At the DFT-PBE level, ordered Ge0.25Si0.75O2 [C2/m] (+3% biaxial strain parallel to (100)) shows an electron effective mass m* of 0.37 m₀. At the DFT-PBEsol level, Ca2I2MgN2Zn [Cmm2] (at the lattice parameters of Ca2MgCdN2I2) shows an electron effective mass m* of 0.27 m₀. According to DFT-r2SCAN, K3TaO8 [I-42m] (+0.75% biaxial strain in the (001) plane) has an electron effective mass m* of 1.47 m₀. At the DFT-r2SCAN level, Al2GeO7Si [Cm] shows an electron effective mass m* of 0.46 m₀. According to DFT-r2SCAN, MgO8SnTa2 [Amm2] (-1% biaxial strain parallel to (010)) has an electron effective mass m* of 1.03 m₀. According to DFT (LDA), realgar (AsS) [P21/c] has an electron effective mass m* of 0.79 m₀. According to DFT-PBEsol, Ge2O6SnTi [R3m] has an electron effective mass m* of 1.25 m₀. According to GFN1-xTB (tight binding), CSi [P-6m2] has an electron effective mass m* of 0.84 m₀. In experiments on CSi (alpha, wurtzite, P63mc), the electron mass is 0.6 m_e (300 K). At the DFT-PBEsol level, GeSi13 [R3m] shows an electron effective mass m* of 0.26 m₀. At the WC level, Ca2O6TiZr [I4/m] (remark: doubtful) shows an electron effective mass m* of 0.93 m₀. At the DFT (LDA) level, ordered In0.6Ga0.4P [R3m] (-4.5% biaxial strain parallel to (0001)) shows an electron effective mass m* of 0.07 m₀. At the WC level, AlB4N5 [R3m] shows an electron effective mass m* of 0.51 m₀. At the r2SCAN+D3(BJ) level, InNbS4 [I-4] shows an electron effective mass m* of 0.57 m₀. According to DFT-PBEsol, Na3OCl [Pm-3m] (+2% biaxial strain in the (111) plane) has an electron effective mass m* of 0.35 m₀. According to DFT-PBEsol, AlGa3N6Y2 [P3m1] has an electron effective mass m* of 0.34 m₀. At the DFT (LDA) level, O6Pb2SnTi [I4mm] shows an electron effective mass m* of 0.31 m₀. At the rev-vdW-DF2 level, Ba2O6TiZr [I4/mmm] (at the lattice parameters of Ba2ZrPbO6) shows an electron effective mass m* of 0.66 m₀. According to GLLB-SC, cotunnite (PbCl2) [Pnma] (remark: doubtful) has an electron effective mass m* of 0.91 m₀. At the DFT (LDA) level, ordered Sn0.5Si0.5O2 [F-43m] shows an electron effective mass m* of 0.51 m₀. At the DFT-PBE level, a sheet of Br2Cd (at the lattice parameters of CdCl2) shows an electron effective mass m* of 0.38 m₀. At the PBE+D3 level, Al4SSeTe2 [P3m1] shows an electron effective mass m* of 0.59 m₀. According to DFT-PBE, Li2NbO6Ta [Amm2] (remark: doubtful) has an electron effective mass m* of 2.68 m₀. According to DFT-PBE, ordered Mg0.8Cd0.2S [R3m] has an electron effective mass m* of 0.25 m₀. According to DFT-r2SCAN, AlO3Sc [R-3c] has an electron effective mass m* of 2.24 m₀.